Simulation summary

We ran DFT-HSE06 on boron incorporated on the silicon sublattice next to a silicon vacancy defect in zinc-blende Si0.5Ge0.5 (chemically ordered alloy, total spin moment of 2 μ_B in the -1 charge state and 1 μ_B in the -2 charge state) (remark: the spin is unsure; the pair isn't bound at some charges; such energies were too low in their lab check) and found that its vertical emission energy if radiative (electron capture at charge -1) is 0.13 eV, its vertical photoionization energy (electron release from charge -2) is 0.48 eV, its vertical emission energy if radiative (hole capture at charge -2) is 0.61 eV and its vertical photoionization energy (hole release from charge -1) is 0.97 eV. When an O atom (bonded to C, and to Ga of the surface; O-C 1.25 Å, O-surface Ga 1.98 Å) of intact adsorbed Mo(CO)6 on bare (010)-oriented β-Ga2O3 surface (adsorbate coverage of 0.73 per nm²) is calculated with r2SCAN ΔSCF on r2SCAN+rVV10 geometries (remark: not checked against measurements; the surface is metastable, as it has a lower form), the core-level O 1s binding-energy shift (relative to O bonded to C in gaseous hexacarbonylmolybdenum) is -1.63 eV, the initial-state part of the O 1s shift (relative to O bonded to C in gaseous hexacarbonylmolybdenum) is -0.63 eV and the final-state (screening) part of the O 1s shift (relative to O bonded to C in gaseous hexacarbonylmolybdenum) is -1.00 eV. When fluorine incorporated on the oxygen sublattice in zircon (ZrSiO4) (charge 0, spin 1/2, about Cs symmetry, nucleus: F with 1 Si at 1.65 Å and 1 Zr at 2.28 Å, part of the defect, 2.83 Å from the atom with the most spin) is calculated with PBEsol on HSE06 geometries (remark: this charge is never the stable one), the net spin on the atom (in its Voronoi cell) is 0.051 electrons. When gaseous Ni(C2Me2)(CO)3 (name: (2-butyne)tricarbonylnickel) is calculated with binary-encounter-Bethe (BEB) theory on G0W0 levels//ωB97X-D3(BJ) (remark: not checked against measurements), the peak total electron-impact ionization cross section is 23.0 Å² and the electron energy at the peak of the ionization cross section is 92 eV. When a surface O atom (bonded to 2 H and Hf; donating an H bond to O; 0.1 Å above the adsorbate-free surface's top heavy atom) beside reacted 2,2,6,6-tetramethyl-3,5-heptanedione (enol) (split into C11H19O2 (on Hf) and H (on O)) on hydroxylated monoclinic HfO2(-111) surface (2.3 terminal OH/nm², 2.3 bridging OH/nm²) (adsorbate coverage of 0.57 per nm²) is calculated with r2SCAN ΔSCF on r2SCAN+rVV10 geometries (remark: its lab check passed, but had no case like this; other products may be lower), the core-level O 1s binding energy (from the vacuum level of the adsorbate-free surface, calibrated to one measured line) is 539.29 eV, the core-level O 1s binding-energy shift (relative to the substrate's own line) is 4.09 eV, the initial-state part of the O 1s shift (relative to the substrate's own line) is 2.31 eV and the final-state (screening) part of the O 1s shift (relative to the substrate's own line) is 1.78 eV. When an In atom (bonded to 4 O and 1 H; to 4 O without the defect; 2.21 Å from the defect) at interstitial H (charge -1; as H on metal; nearest metals Ga at 1.6 Å, In at 2.2 Å, Zn at 2.6 Å, Zn at 2.7 Å and Ga at 3.6 Å) in amorphous In-Ga-Zn-O (In:Ga:Zn = 1:1:2) is calculated with HSE06 on r2SCAN geometries (remark: such values missed their lab check, which had only other elements; a learned potential made the glass; usually not the lowest form at this charge; includes a lasting rearrangement of the glass), the quadrupole coupling C_Q of ¹¹⁵In is 255 MHz. When hafnium incorporated on the lanthanum sublattice next to an oxygen vacancy defect in hexagonal lanthanum(III) oxide (charge 0, spin 1/2, on the O site with 4 La at a mean 2.39 Å, about Cs symmetry, nucleus: La with 7 O at 2.37 to 2.88 Å, 3.75 Å from the atom with the most spin, mean of 2 alike) is calculated with DFT-HSE06 (remark: this charge is never the stable one), the net spin on the atom (in its Voronoi cell) is 0.038 electrons, the net p spin on the atom (in its PAW sphere) is 0.001 electrons, the net d spin on the atom (in its PAW sphere) is 0.016 electrons and the net f spin on the atom (in its PAW sphere) is 0.005 electrons. When Mo on C's site in C in Fd-3m (charge -1, spin 1/2, about D2d symmetry, nucleus: C with 4 C at 1.52 to 1.54 Å, 5.06 Å from the atom with the most spin, mean of 4 alike) is calculated with r2SCAN on HSE06 geometries (remark: in a test radical the isotropic part was over 25% off the all-electron value), the isotropic ¹³C hyperfine coupling a is 3.27 MHz and the axial ¹³C hyperfine coupling b (A∥ = a + 2b) is 0.16 MHz.